First-principles data

compound	space group	case	theory	remark	result
InB4N2P3	R3m, rhombohedral	-	vdW-DF	-	D(E) averaged from about 0.2 eV below to about 0.2 eV above EF 0.118 states/eV per atom
Ta3W2Ru	Cmmm	-	PBEsol	-	mean atomic volume 16.2 Å^3/atom
RuCuPtAl	F-43m	-	SOGGA	doubtful	D(E) averaged from about 0.2 eV below to about 0.2 eV above EF 1.188 states/eV per atom; maximum local spin moment 0.442 μB
GaTi3C	Pm-3m, cubic	(001) plane strained biaxially by +1.5%	LDA	-	D(E) averaged from about 0.2 eV below to about 0.2 eV above EF 0.670 states/eV per atom
AlB4N5	I-4m2, tetragonal	-	r2SCAN	-	hole effective mass (harmonic mean over directions) 0.936 m0
Mn3Ir	Pm-3m	-	r²SCAN+SOC	-	net spin moment 3.13 μ_B/atom
Al5GaSbAs5	Pmm2, orthorhombic	-	r²SCAN+rVV10	doubtful	hole effective mass (harmonic mean over directions) 0.271 m0
Co3PdGe4	C2/m	-	r²SCAN+rVV10	-	mean atomic volume 13.6 Å^3/atom
NiFe	Pm-3m, cubic	-	PBEsol	-	E_form 0.10 eV per atom
Pt4CoNiCu8	P2/m	-	r2SCAN	doubtful: it includes the strain energy of another functional's geometry	E_form -0.05 eV per atom
ZrHf5Sc2N8	I4/mmm, tetragonal	at 6 GPa	PBEsol	-	mean atomic volume 11.1 Å^3/atom
Na2SrSiTe4	I222, orthorhombic	-	PET-MAD-S 1.6 (machine-learned potential)	-	mean atomic volume 33.6 Å^3/atom
Ag2LiCl3	Fmmm, orthorhombic	-	HSE06	-	theoretical band gap 2.74 eV
Pd7Ta	C2/m, monoclinic	-	r²SCAN-L	doubtful: it includes the strain energy of another functional's geometry	E_form -0.29 eV per atom
Ga2Hf3	P4/mbm, tetragonal	(001) plane strained biaxially by +2%	PBEsol	doubtful	ΔE vs. the undeformed cell 2.970 meV atom⁻¹
chalcopyrite copper aluminum disulfide	I-42d, tetragonal	+2% biaxial strain in (110), no Poisson relaxation	r2SCAN	-	avg. NN distance rNN 2.295 angstrom; minimum distance from Cu to its nearest neighbors 2.338 angstrom; longest Cu bond length in the first coordination shell 2.349 angstrom